1. amorphous gallium zinc oxide with an atomic Ga:Zn ratio of 5:1, Ga atom (bonded to 4 O at 1.82 to 1.90 Å), undefected host, quenched structure no. 2: HSE06 on r2SCAN geometries (remark: such values missed their lab check; a learned potential made the glass) ⁷¹Ga C_Q -24.1 MHz
2. a-InGaZnO₄ at a low density of 5.53 g/cm³, Ga atom (neighbours O at 1.86, 1.91, 2.02 and 2.05 Å; H at 1.72 Å; nearest metal Zn at 2.63 Å; 1.72 Å from the defect) at an O vacancy holding one H (charge +1; as H on metal; the missing O was bonded to 1 Ga and 3 Zn; nearest metals Ga at 1.9 Å, Zn at 2.1 Å, Zn at 2.7 Å, Zn at 3.3 Å and Zn at 3.4 Å): HSE06 on r2SCAN geometries (remark: such values missed their lab check; a learned potential made the glass) ⁷¹Ga C_Q -21.2 MHz, ηQ 0.38
3. amorphous Ga₂O₃ (a-Ga₂O₃), Ga atom (bonded to 5 O; 2.83 Å from the defect) at interstitial H (charge -1; as H on metal; nearest metals Ga at 1.6 Å, Ga at 2.5 Å, Ga at 2.6 Å, Ga at 2.8 Å and Ga at 3.7 Å): LAK on r2SCAN geometries (remark: such values missed their lab check; a learned potential made the glass; usually not the lowest form at this charge; includes a lasting rearrangement of the glass; the sign means little, as η is near 1) ⁷¹Ga C_Q 19.8 MHz
4. amorphous oxide with a metal composition of In:Ga:Zn = 3:1:1, Ga atom (bonded to 5 O; 2.72 Å from the defect) at interstitial H (charge +1; as a hydroxyl; nearest metals In at 2.6 Å, Zn at 2.7 Å, In at 2.7 Å, Ga at 2.7 Å and In at 2.8 Å): r²SCAN (remark: such values missed their lab check; a learned potential made the glass) ⁷¹Ga C_Q -16.0 MHz, ηQ 0.86
5. amorphous oxide with a metal composition of In:Ga:Zn = 1:3:2, Ga atom (bonded to 4 O at 1.79 to 1.91 Å), undefected host, quenched structure no. 1: HSE06 on r2SCAN geometries (remark: such values missed their lab check; a learned potential made the glass) ⁷¹Ga C_Q 17.4 MHz
6. amorphous oxide with a metal composition of In:Ga:Zn = 1:2:1, Ga atom (bonded to 4 O at 1.79 to 1.91 Å) (the lower in coupling of 2 such), undefected host, quenched structure no. 4: HSE06 on r2SCAN geometries (remark: such values missed their lab check; a learned potential made the glass; the sign means little, as η is near 1) ⁷¹Ga C_Q -29.3 MHz
7. amorphous gallium zinc oxide with an atomic Ga:Zn ratio of 1:5, Ga atom (bonded to 4 O; 3.88 Å from the defect) at an O vacancy holding one H (charge -1; as H on metal; the missing O was bonded to 4 Zn; nearest metals Zn at 1.4 Å, Zn at 1.6 Å, Zn at 1.8 Å, Zn at 2.2 Å and Zn at 3.6 Å): LAK on r2SCAN geometries (remark: such values missed their lab check; a learned potential made the glass; metals trap two of the electrons, and in HSE06 such forms are almost never as stable as charge +1) ⁷¹Ga C_Q 29.8 MHz
8. amorphous oxide with a metal composition of In:Ga:Zn = 4:2:3, Ga atom (bonded to 4 O; 2.88 Å from the defect) at interstitial H (charge -1; as a hydroxyl; nearest metals In at 2.4 Å, In at 2.5 Å, Ga at 2.9 Å, Ga at 2.9 Å and In at 3.1 Å): LAK on r2SCAN geometries (remark: such values missed their lab check; a learned potential made the glass; it may ionize in a larger cell; metals trap two of the electrons, and in HSE06 such forms are almost never as stable as charge +1; includes a lasting rearrangement of the glass) ⁷¹Ga C_Q 21.9 MHz
9. amorphous In-Ga oxide (In:Ga = 1:5), Ga atom (bonded to 5 O at 1.81 to 2.09 Å), defect-free, quenched sample 2: r²SCAN (remark: such values missed their lab check; a learned potential made the glass) ⁷¹Ga C_Q -25.1 MHz, ηQ 0.18
10. amorphous gallium zinc oxide with an atomic Ga:Zn ratio of 1:2, Ga atom (bonded to 4 O; 3.85 Å from the defect) at an O vacancy holding two H (charge 0; as two H on metals; the missing O was bonded to 1 Ga and 3 Zn; nearest metals Zn at 1.6 Å, Ga at 1.9 Å, Zn at 1.9 Å, Zn at 3.0 Å and Zn at 3.2 Å): r²SCAN (remark: such values missed their lab check; a learned potential made the glass) ⁷¹Ga C_Q 12.7 MHz, ηQ 0.36
11. amorphous oxide with a metal composition of In:Ga:Zn = 2:1:1, Ga atom (bonded to 4 O; 2.96 Å from the defect) at interstitial H (charge -1; as a hydroxyl; nearest metals Zn at 2.5 Å, Zn at 2.6 Å, Ga at 2.7 Å, In at 2.8 Å and Ga at 3.0 Å): HSE06 on r2SCAN geometries (remark: such values missed their lab check; a learned potential made the glass; the structure isn't a minimum in HSE06; metals trap two of the electrons, and in HSE06 such forms are almost never as stable as charge +1; includes a lasting rearrangement of the glass) ⁷¹Ga C_Q 12.1 MHz